DFT results

NbMo3Co3 [P-6m2], -1.5% uniaxial strain along [11-20] | PBEsol | mean atomic volume: 13.1 Å³ per atom
monoclinic Ga<sub>2</sub>Al<sub>2</sub>NP<sub>3</sub> [Cm], +2% equibiaxial strain in (100) | PET-OMat-S (machine-learned potential) | mean atomic volume: 18.4 Å³ per atom
tetragonal NiInSn intermetallic [P4mm], under an applied pressure of 4 GPa | SevenNet-l3i5 (machine-learned potential) | mean atomic volume: 19.1 Å³ per atom
La2AsBi [P4/mmm] | MS1 | mean atomic volume: 33.0 Å³ per atom